Simulation summary

## the gas-phase dissociative ionization e⁻ + SrI → Sr⁺ + I + 2 e⁻
CCSD(T)//ωB97X-D3(BJ) results
remark: not checked against measurements; the neutral has a lower form
0 K thermochemical limit for the reaction: 8.44 eV

## gas-phase ion-pair formation e⁻ + ZnH(OSiMe3) → Zn(OSiMe3)⁺ (rearranged) + H⁻ + e⁻
B2GP-PLYP-D3(BJ)//ωB97X-D3(BJ) results
remark: not checked against measurements
0 K thermochemical limit for the reaction: 8.94 eV

## the gas-phase dissociative electron attachment e⁻ + InFI → InI⁻ + F
B2GP-PLYP-D3(BJ)//ωB97X-D3(BJ) results
remark: not checked against measurements
0 K thermochemical limit for the reaction: 2.16 eV

## Cl-loss channel forming SiH2Br⁻ in DEA to gaseous SiH2ClBr
ωB97M-V//ωB97X-D3(BJ) results
remark: not checked against measurements
0 K thermochemical limit for the reaction: 2.65 eV

## gas-phase ion-pair formation e⁻ + InMe2(SH) → InMe2⁺ + SH⁻ + e⁻
r2SCAN-D4//ωB97X-D3(BJ) results
remark: not checked against measurements
0 K thermochemical limit for the reaction: 7.00 eV

## the gas-phase ion-pair formation e⁻ + nBuOH → nBu⁺ (rearranged) + OH⁻ + e⁻, parent molecule: 1-butanol
r2SCAN-D4//ωB97X-D3(BJ) results
remark: not checked against measurements
0 K thermochemical limit for the reaction: 9.17 eV

## appearance of O⁺ from gaseous RhO(OH)2 under electron impact (co-products: Rh(OH)2 + 2 e⁻)
PBE0-D3(BJ)//ωB97X-D3(BJ) results
remark: not checked against measurements
0 K thermochemical limit for the reaction: 17.60 eV

## gas-phase ion-pair formation e⁻ + BMe(NMe3) → B(NMe3)⁺ + CH3⁻ + e⁻
r2SCAN-D4//ωB97X-D3(BJ) results
remark: not checked against measurements
0 K thermochemical limit for the reaction: 8.86 eV